DFT results

With HSE06, we obtain for FeRu5Si4 (space group P4/mmm) (remark: not the ground state) a calculated energy gap of 0.00 eV. Calculations on YCuSnS3 (space group P21/m) with HSE06 yield a calculated energy gap of 2.09 eV. Calculations on CePt2Al2 (space group P4/nmm) with SevenNet-0 (machine-learned potential) yield an average volume per atom of 19.0 Å³/atom. With MACE-MPA-0 (machine-learned potential), we obtain for ScInTeS5 (space group P1) a compression modulus of 11 GPa. With PBEsol, we obtain for ScSiO (space group C2/m) (on the lattice of LaSiO) an average DOS within approximately ±0.2 eV of the Fermi level of 0.288 states/eV per atom. Calculations on PdPtAu7 (space group P-31m) with EAM (force field) yield a lowest zone-center optical phonon frequency (negative if imaginary) of 25.64 cm^-1. With LDA, we obtain for CdZn3S2Se2 (space group Pmm2) an average volume per atom of 21.3 Å³/atom. Calculations on Hf3Au5 (space group P4/mmm) with BEEF-vdW yield a reflectance at 589 nm of 50.10 %, an optical constant n at 589 nm of 3.290, an extinction coefficient at 589 nm of 2.823, an optical constant n at 193 nm of 1.738 and an extinction coefficient at 193 nm of 2.336. With TM, we obtain for Sr2ScFe3O9 (space group P-3m1) (on the lattice of Sr2LaFe3O9) a magnetization M of 0.68 Bohr magnetons per atom. With LDA, we obtain for Nb3SnO6 (space group P6322) an average DOS within approximately ±0.4 eV of the Fermi level of 0.421 states/eV per atom. Calculations on V2MoAl (space group P42/mmc) with MS-PBEl (remark: doubtful: it includes the strain energy of another functional's geometry) yield an E_form of -0.17 eV atom⁻¹. With HSE06, we obtain for MgH2 (space group Pnma) a calculated energy gap of 2.84 eV.